crystal; space group; functional; magnetization M [μB/atom]
KICl₄; I4/mcm, tetragonal; r2SCAN; 0.00